Simulation summary

N-site-doped GaN (P63mc, [Sn]/([Sn]+[N]) = 2.78%, N_Sn = 1.2×10²¹ cm⁻³), periodic neutral impurities, r2SCAN lattice of the undoped host, spin-orbit coupling neglected; r2SCAN (remark: not checked against measurements); computed mean energy of the second-lowest minority-spin Sn p level in the gap (above the valence band edge): 1.94 eV; computed bottom of the second-lowest minority-spin Sn p level in the gap (above the valence band edge): 1.77 eV; computed top of the second-lowest minority-spin Sn p level in the gap (above the valence band edge): 2.20 eV; filling of the second-lowest minority-spin Sn p level in the gap: 31 %; share on Sn of the second-lowest minority-spin Sn p level in the gap: 34 %